formula; symmetry; method; cell volume per atom [Å3/atom]
IK2NaO; P4/mmm; SevenNet-l3i5 (machine-learned potential); 28.2
IrPtGe; F-43m; PET-OMat-S (machine-learned potential); 16.4